DFT results

| compound | symmetry | method | remark | result |
|---|---|---|---|---|
| monoclinic Sn2BaO3 | C2/c | DFT (r2SCAN) | without LO-TO splitting | highest optical phonon frequency at Γ 636 1/cm |
| tetragonal InAgSiTe4 | I-4 | DFT (r2SCAN) | without LO-TO splitting | highest optical phonon frequency at Γ 350 1/cm |
| Hf2NbMo3 | R-3m | DFT (r2SCAN) | - | enthalpy of formation -0.1 eV per atom |
| TaRh2Al3 | P4/mmm | DFT (r2SCAN) | - | density of states within about 0.4 eV of the Fermi energy 0.331 states/eV per atom; maximum zone-centre vibrational frequency of the computational cell 403.6 1/cm |